Ca2MgSb2 [Cmc21] by hybrid DFT (HSE06) -> electronic permittivity 9.12, refractive index 3.02, birefringence 0.043, reflectance below the gap 0.252, electronic polarisability 25.8 Å³ per formula unit
Bi2CrO6 [Aea2] by DFT (r2SCAN) -> electronic permittivity 6.39, ionic permittivity 65.8, refractive index 2.53, birefringence 0.115, reflectance below the gap 0.187, electronic polarisability 19.1 Å³ per formula unit
MgCd2ZnTe4 [I-4] by hybrid DFT (HSE06) -> electronic permittivity 6.51, refractive index 2.55, birefringence 0.014, reflectance below the gap 0.191, electronic polarisability 40.2 Å³ per formula unit
CuInF6 [R-3] by r2SCAN and HSE06 -> electronic permittivity 2.83, ionic permittivity 3.34, refractive index 1.68, birefringence 0.042, reflectance below the gap 0.065, electronic polarisability 9.04 Å³ per formula unit
Cu3TaTe3S [R3m] by hybrid DFT (HSE06) -> electronic permittivity 7.37, refractive index 2.71, birefringence 0.143, reflectance below the gap 0.213, electronic polarisability 31.6 Å³ per formula unit
cubic STO [Pm-3m] by hybrid DFT (HSE06) -> electronic permittivity 5.08, refractive index 2.25, birefringence 0.000, reflectance below the gap 0.148, electronic polarisability 8.20 Å³ per formula unit; vs measured: electronic permittivity 5.2 (perovskite), refractive index 2.38 (cubic perovskite, at 633 nm, 298 K); SrTiO3 (phase not stated): size of the birefringence 0.0024 (single crystal, fully 18O-substituted, approximate low-temperature maximum, under 1.40 kV/cm along [110], rotating analyzer)
Ag2CdO4 [I41/a] by hybrid DFT (HSE06) -> electronic permittivity 7.56, refractive index 2.75, birefringence 0.502, reflectance below the gap 0.218, electronic polarisability 14.2 Å³ per formula unit
Ba3W2O9 [R-3c] by hybrid DFT (HSE06) -> electronic permittivity 3.76, refractive index 1.94, birefringence 0.033, reflectance below the gap 0.102, electronic polarisability 23.8 Å³ per formula unit
potassium bismuth tungstate [C2/c] by hybrid DFT (HSE06) -> electronic permittivity 4.54, refractive index 2.13, birefringence 0.026, reflectance below the gap 0.130, electronic polarisability 21.4 Å³ per formula unit
NbO2F [Ima2] by DFT (r2SCAN) -> electronic permittivity 4.23, ionic permittivity 44.6, refractive index 2.06, birefringence 0.331, reflectance below the gap 0.119, electronic polarisability 7.41 Å³ per formula unit
Cd3ZnO4 [P-43m] by hybrid DFT (HSE06) -> electronic permittivity 4.63, refractive index 2.15, birefringence 0.000, reflectance below the gap 0.134, electronic polarisability 15.7 Å³ per formula unit
ZnNi9O10 [P-1] by r2SCAN+U and HSE06 -> electronic permittivity 5.01, ionic permittivity 7.52, refractive index 2.24, birefringence 0.005, reflectance below the gap 0.146, electronic polarisability 25.2 Å³ per formula unit
BaLaCuTe3 [Cmcm] by r2SCAN and r2SCAN+rVV10 -> electronic permittivity 7.79, ionic permittivity 7.12, refractive index 2.79, birefringence 0.177, reflectance below the gap 0.223, electronic polarisability 32.9 Å³ per formula unit
NiAlCr4S8 [F-43m] by hybrid DFT (HSE06) -> electronic permittivity 8.55, refractive index 2.92, birefringence 0.000, reflectance below the gap 0.240, electronic polarisability 41.3 Å³ per formula unit
LiCoF4 [P21/c] by r2SCAN+U and HSE06 -> electronic permittivity 2.50, ionic permittivity 5.46, refractive index 1.58, birefringence 0.028, reflectance below the gap 0.051, electronic polarisability 5.09 Å³ per formula unit
Rb2Si2S5 [C2/c] by hybrid DFT (HSE06) -> electronic permittivity 3.45, refractive index 1.86, birefringence 0.014, reflectance below the gap 0.090, electronic polarisability 26.4 Å³ per formula unit
gamma-barium metaphosphate by hybrid DFT (HSE06) -> electronic permittivity 2.60, refractive index 1.61, birefringence 0.021, reflectance below the gap 0.055, electronic polarisability 10.5 Å³ per formula unit; vs measured: BaP2O6 (amorphous): refractive index 1.585 (at 589.3 nm, melt-quenched metaphosphate glass, nominal composition)
Y2NiCoO6 [P21/c] by hybrid DFT (HSE06) -> electronic permittivity 6.89, refractive index 2.62, birefringence 0.090, reflectance below the gap 0.201, electronic polarisability 16.9 Å³ per formula unit
W2MoSe4S2 [P3m1] by hybrid DFT (HSE06) -> electronic permittivity 10.9, refractive index 3.30, birefringence 1.439, reflectance below the gap 0.286, electronic polarisability 33.6 Å³ per formula unit
FePS [P21/c] by DFT (r2SCAN) -> electronic permittivity 19.4, ionic permittivity 8.79, refractive index 4.40, birefringence 0.192, reflectance below the gap 0.397, electronic polarisability 8.01 Å³ per formula unit
AgVWO6 [P-31c] by DFT (r2SCAN) (remark: has imaginary modes) -> electronic permittivity 9.17, refractive index 3.03, birefringence 0.315, reflectance below the gap 0.253, electronic polarisability 19.0 Å³ per formula unit, highest polar longitudinal frequency 690 cm-1
Sr2RhTaO6 [Fm-3m] by DFT (r2SCAN) (remark: has imaginary modes) -> electronic permittivity 5.56, refractive index 2.36, birefringence 0.000, reflectance below the gap 0.164, electronic polarisability 18.1 Å³ per formula unit, highest polar longitudinal frequency 791 cm-1
Cr2TeO6 [P42/mnm] by hybrid DFT (HSE06) -> electronic permittivity 4.58, refractive index 2.14, birefringence 0.162, reflectance below the gap 0.132, electronic polarisability 12.2 Å³ per formula unit
KZn(BH4)3 [R3] by DFT (r2SCAN) -> electronic permittivity 2.25, ionic permittivity 3.09, refractive index 1.50, birefringence 0.082, reflectance below the gap 0.040, electronic polarisability 13.7 Å³ per formula unit